orthorhombic NiPd3O6 [No. 65] / r²SCAN+U / net magnetization: 0.0 μ_B/atom